CSi₉ in I-4m2
functional: PET-OMAD-S (machine-learned potential)
bulk elastic modulus: 101 GPa

vacancy-ordered double perovskite PbCs₂Cl₆
functional: MACE-MPA-0 (machine-learned potential)
bulk elastic modulus: 9 GPa

AlP in Pa-3
functional: r²SCAN+D3(BJ)
bulk elastic modulus: 91 GPa
lab value: AlP (F-43m): bulk modulus 95 GPa

Al₄CoPt in I422
functional: MACE-MPA-0 (machine-learned potential)
bulk elastic modulus: 131 GPa

ordered Ga₀.₅In₁.₅O₃ in R-3
functional: SevenNet-l3i5 (machine-learned potential)
bulk elastic modulus: 122 GPa

Al₂RhTi in I4/mmm
functional: SevenNet-0 (machine-learned potential)
remark: doubtful
bulk elastic modulus: 154 GPa

PbAlLa₆ in P4/mmm
functional: PBE
bulk elastic modulus: 41 GPa

monoclinic ZrO₂
functional: LDA
bulk elastic modulus: 165 GPa
lab value: bulk modulus 210 GPa (ZrO2 type, 7-coordinated)

Ga₂AlAs₃ in P3m1
functional: GFN1-xTB (tight binding)
bulk elastic modulus: 58 GPa

Ag₂KCl₃ in Immm
functional: PBEsol
bulk elastic modulus: 35 GPa

MoNbN₂ in P-3m1
functional: PET-OMAD-S (machine-learned potential)
bulk elastic modulus: 329 GPa

Nb₃SrBa₂O₉ in P-3m1
functional: MACE-MPA-0 (machine-learned potential)
bulk elastic modulus: 160 GPa